At the HSE06 level, cubic iridium monosilicide (001) [P2₁3] (4.7 Å film) (remark: doubtful: the step to a band edge, which was taken from another method's bands, may not hold here) shows a computed minimum direct band gap of 0.637 eV.